Simulation summary

formula, case, theory, remark, Ga 2p binding energy relative to the average for gallium in the defect-free film [eV]
amorphous oxide of In and Ga in the atomic ratio 1:5, "Ga atom (neighbours O at 1.83, 1.83, 1.86 and 1.95 Å; nearest metal Ga at 2.75 Å; 3.12 Å from the defect) at an O vacancy (charge +2; the missing O was bonded to 3 Ga; nearest metals Ga at 2.2 Å, Ga at 2.6 Å, Ga at 2.9 Å, Ga at 3.1 Å and Ga at 3.1 Å)", HSE06 ΔSCF on r2SCAN geometries, "not checked against measurements; a learned potential made the glass; without the cell's charged background, about 0.2 eV higher per unit of positive charge", 1.15